First-principles data

* bcc Mo Σ5 (310)[001] symmetrical tilt grain boundary with Fe impurity, one solute atom per 0.78 nm²: RPBE (remark: only its sign in r2SCAN was checked against measurements) Rice-Wang change in work of separation per solute atom, solute at its most stable site on either fracture surface (negative if embrittling) -0.52 eV
* F interstitial at the coincidence-site-lattice interface between RuAl(110) and Ti-terminated TiN(111), one solute atom per 1.64 nm², matched at 13:21 surface cells, rotated by 11.3°, TiN strained by 1.7% and -1.2%: RPBE (remark: the same calculation in r2SCAN missed its lab check; an idealized interface, with no sites tried inside the TiN; the conductor would break within itself first) Rice-Wang strengthening energy per solute atom (positive = strengthening, negative = embrittling), solute remaining on the TiN surface -3.41 eV
* N at the Σ13 (510)[001] symmetric tilt grain boundary in fcc Cu, one solute atom per 0.98 nm²: RPBE (remark: only its sign in r2SCAN was checked against measurements) Rice-Wang change in work of separation per solute atom, solute left in its as-cleaved position (negative if embrittling) -0.50 eV
* B substituting for Si at the coincidence interface of C54 TiSi2(001) with Ta-terminated WC-type TaN(0001), one solute atom per 1.38 nm², matched at 7:19 surface cells, rotated by 4.2°, TaN strained by -1.2% and -1.8%, with a the shortest axis and c the longest: DFT-PBEsol (remark: the same calculation in r2SCAN missed its lab check; an idealized interface, with no sites tried inside the TaN; the conductor would break within itself first) Rice-Wang strengthening energy per solute atom (positive = strengthening, negative = embrittling), solute remaining on the TiSi$_2$ surface -0.47 eV
* P at the Ir(111)/TiN(111) coincidence interface with N-terminated TiN, one solute atom per 1.02 nm², matched at 16:13 surface cells, rotated by 13.9°, TiN strained by 0.8% and 0.8%: DFT-PBEsol (remark: the same calculation in r2SCAN missed its lab check; an idealized interface, with no sites tried inside the TiN) Rice-Wang strengthening energy per solute atom (positive = strengthening, negative = embrittling), solute remaining on the TiN surface -0.75 eV
* interstitial nitrogen impurity at the Σ5 (310)[001] symmetric tilt grain boundary of CsCl-type NiAl, one solute atom per 0.78 nm²: RPBE (remark: not checked against measurements) Rice-Wang change in work of separation per solute atom, solute at its most stable site on either fracture surface (negative if embrittling) -1.03 eV
* O at the coincidence interface of Cu(111) with β-Si3N4(0001), one solute atom per 0.50 nm², matched at 9:1 surface cells, rotated by 0°, Si3N4 strained by -0.3% and -0.3%: DFT-PBEsol (remark: the same calculation in r2SCAN missed its lab check; an idealized interface, with no sites tried inside the Si3N4; the conductor would break within itself first; the fracture surfaces are metastable; includes a transfer of charge that parted faces wouldn't have) Rice-Wang strengthening energy per solute atom (positive = strengthening, negative = embrittling), solute remaining on the Si$_3$N$_4$ surface 1.85 eV
* interfacial Mg at coincident Cu(111)/Ti(0001), one solute atom per 0.66 nm², matched at 4:3 surface cells, rotated by 30°, Ti strained by -0.6% and -0.6%: DFT (r2SCAN) (remark: this method missed its lab check; an idealized interface, with no sites tried inside the Ti; the conductor would break within itself first) change in ideal work of separation per segregant atom, Rice-Wang thermodynamic model, segregant on the Ti fracture surface (negative if embrittling) -0.34 eV, change in work of separation per unit area (solute on the Ti fracture surface) -0.08 J/m^2
* interfacial H at coincident Mo(110)/Ti(0001), one solute atom per 1.05 nm², matched at 15:14 surface cells, rotated by 0.4°, Ti strained by 1.4% and -0.6%: DFT (r2SCAN) (remark: this method missed its lab check; an idealized interface, with no sites tried inside the Ti; the partner has distorted; the host has moments that may be an artifact) change in ideal work of separation per segregant atom, Rice-Wang thermodynamic model, segregant on the Ti fracture surface (negative if embrittling) -0.43 eV, change in work of separation per unit area (solute on the Ti fracture surface) -0.07 J/m^2
* Ta solute at the Σ7(21$\bar{3}$0)[0001] STGB in hcp Ru, one solute atom per 0.61 nm²: DFT (r2SCAN) (remark: only its sign was checked against measurements; the host has moments that may be an artifact) Rice-Wang change in work of separation per solute atom, solute left in its as-cleaved position (negative if embrittling) 0.68 eV, work of separation with solute minus that without, per area (solute not moved to another surface site after cleavage) 0.18 J/m^2
* W at the Mo(110)/α-quartz SiO$_2$(0001) coincidence interface with O-terminated SiO$_2$, one solute atom per 1.19 nm², matched at 17:6 surface cells, rotated by 4.7°, SiO2 strained by -0.9% and -4.3%: DFT (r2SCAN) (remark: this method missed its lab check; an idealized interface, with no sites tried inside the SiO2; the partner has distorted; the conductor would break within itself first; the fracture surfaces are metastable; the bare oxygen-rich face may have a lower form) change in ideal work of separation per segregant atom, Rice-Wang thermodynamic model, segregant on the Mo fracture surface (negative if embrittling) 0.02 eV, change in work of separation per unit area (solute on the Mo fracture surface) 0.00 J/m^2
* H at the coincidence interface between Ir(111) and bcc Ta(110), one solute atom per 0.77 nm², matched at 6:5 surface cells, rotated by 19.5°, Ta strained by 0.8% and -1.3%: DFT (r2SCAN) (remark: this method missed its lab check; an idealized interface, with no sites tried inside the Ta; the conductor would break within itself first) change in ideal work of separation per segregant atom, Rice-Wang thermodynamic model, segregant on the Ta fracture surface (negative if embrittling) -0.81 eV, change in work of separation per unit area (solute on the Ta fracture surface) -0.17 J/m^2